Computed values

HSE run on orthorhombic RbNa₂Sn₂Br₇ in #44 finished: calculated least direct gap = 1.57 eV, calculated band gap with spin-orbit coupling = 1.38 eV, calculated least direct gap with spin-orbit coupling = 1.38 eV
r²SCAN run on tetragonal CaCo₄Zn₈ in #139 finished: plasma frequency = 4.54 eV, rms Fermi velocity = 6.07 ×10⁵ m/s, resistivity times mean free path = 16.1 ×10⁻¹⁶ Ω m², lowest plasma frequency = 3.68 eV, highest plasma frequency = 4.92 eV, resistivity times mean free path along best axis = 14.0 ×10⁻¹⁶ Ω m²
r²SCAN run on CoNi3Rh2 in C2/m finished: magnetisation = 1.00 T, spin polarisation at Fermi level = -61 %
r2SCAN shifted to the HSE06 gap run on orthorhombic K₂CdSi in #63 finished: refractive index at long wavelengths = 3.14, electronic permittivity = 9.84, refractive index at 589 nm = 4.32, birefringence at long wavelengths = 0.627, birefringence at 589 nm = 1.391, onset of direct absorption at 1 per μm = 0.83 eV